Calculated properties

| crystal | symmetry | system | functional | result |
|---|---|---|---|---|
| SiC | P63mc | S substituting for C at the 90° C-core basal Shockley partial, 4H polytype, Burgers vector 1/3⟨1-100⟩, line along ⟨11-20⟩, glide plane (0001), core structure: glide set, with the double-period reconstruction, one defect per 12.3 Å of line | r2SCAN meta-GGA | distance from S to its nearest atom (at the core, charge +1) 2.13 Å; Löwdin charge of S (at the core, charge +1) -0.05 e; Hirshfeld moment of S (at the core, charge +1) 0.09 μB; distance of its best site from the core's centre (charge +1) 2.2 Å; excess Voronoi volume of its best site in the clean core (charge +1) -1.1 % |
| W | Im-3m | interstitial S at the 1/2⟨111⟩ 71° mixed dislocation, Burgers vector 1/2⟨111⟩, line along ⟨111⟩, glide plane (110), one defect per 8.2 Å of line | DFT (PBEsol) | distance from S to its nearest atom (at the core) 2.26 Å; Löwdin charge of S (at the core) 0.18 e; distance of its best site from the core's centre 1.6 Å; excess Voronoi volume of its best site in the clean core 7.0 % |